DFT results

r2SCAN+U predicts that trigonal BaFe2(PO4)2 in P3121 has a conduction-band effective mass of 1.00 mₑ.
DFT-r2SCAN gives tetragonal Ruddlesden-Popper Sr3Hf2O7 in I4/mmm a conduction-band effective mass of 0.54 mₑ.